Calculated properties

harmonic transition-state theory on optB88-vdW//rev-vdW-DF2 gives Al(C2H5)F2(a) → AlF2(a) + C2H5(a) at the Al-terminated Al3Ti(110) surface (remark: the same calculation in rev-vdW-DF2 missed its lab check on barriers) a log10 of the forward rate constant in s⁻¹ at 200 °C of 7.0, a log10 of the forward rate constant in s⁻¹ at 300 °C of 7.9, a log10 of the forward rate constant in s⁻¹ at 400 °C of 8.6, a 300 °C reverse rate constant per site at unit coverages, log10(k/s⁻¹) of 11.8 and a log10 γ at 300 °C, γ = reaction probability per gas-surface collision of 0.0.

ωB97X-D3(BJ) predicts that the reactant complex of the gas-phase reaction HfCpCl3 + Si(OH)(CH3)(OSiH3)2 → Hf(OSi(CH3)(OSiH3)2)CpCl2 + HCl (singlet; second reactant: a molecular model of a silanol beside a methyl; surface modeled: a low-k organosilicate) has an entropy relative to the separated reactants at 298 K and 1 bar of -228.5 J/(mol K) and a sum of Hirshfeld charges on the atoms of the first reactant of -0.07 e.

r²SCAN gives a vacancy of O next to a vacancy of Ti in rutile TiO2 (space group P42/mnm) (charge -2) a net Bader charge of one titanium atom located 3.0 Å from the centre of the defect of 2.25 e, a net Bader charge of one oxygen atom located 3.1 Å from the centre of the defect of -1.01 e, a net Bader charge of one titanium atom located 3.3 Å from the centre of the defect of 2.30 e, an O Bader charge (mean of 3 atoms, 3.6 Å from defect centre) of -1.19 e, a net Bader charge of one titanium atom located 3.6 Å from the centre of the defect of 2.31 e and a net Bader charge of one oxygen atom located 3.8 Å from the centre of the defect of -1.18 e.

r²SCAN+rVV10 gives monoclinic Hf0.5Zr0.5O2, space group P21/c (epitaxially strained to the (001) plane of the polar phase at +1% biaxial strain, in its own lowest-energy orientation, single Hf16Zr16O64 SQS) an average QTAIM atomic charge of Hf of 2.72 e, an average QTAIM atomic charge of Zr of 2.68 e and an average QTAIM atomic charge of O of -1.35 e.